Computed values

[DFT (PBEsol)] tetragonal SnTa2 in I4/mmm: bulk resistivity at room temperature = 19.9 uOhm cm
[DFT (r2SCAN)] rhombohedral Cu3Y2Si in R-3m: bulk resistivity at room temperature = 40.2 uOhm cm
[DFT (PBEsol)] V2GaN in R-3m: bulk resistivity at room temperature = 28.2 uOhm cm
[DFT (PBEsol)] BaPd2P2 in P4/mmm, on the lattice of CaPd2P2: bulk resistivity at room temperature = 33.4 uOhm cm
[DFT (PBEsol)] ScAu2Sb in I4/mmm: bulk resistivity at room temperature = 21.6 uOhm cm
[DFT (PBEsol)] trigonal Hf3ScC2S2 in P3m1: bulk resistivity at room temperature = 27.3 uOhm cm
[DFT (PBEsol)] monoclinic Zr3C2 in C2/m, on the lattice of Ti3C2: bulk resistivity at room temperature = 25.2 uOhm cm
[DFT (PBEsol)] hexagonal Nb2ScB6 in P6/mmm: bulk resistivity at room temperature = 6.9 uOhm cm
[DFT (PBEsol)] rhombohedral Au4LiY in R3m: bulk resistivity at room temperature = 66.1 uOhm cm
[DFT (r2SCAN)] monoclinic Ru3WNbTa in Pm: bulk resistivity at room temperature = 19.9 uOhm cm
[DFT (PBEsol)] SrCu2P4 in I4/mmm: bulk resistivity at room temperature = 68.4 uOhm cm
[DFT (PBEsol)] tetragonal IrSrGe3 in I4mm: bulk resistivity at room temperature = 25.3 uOhm cm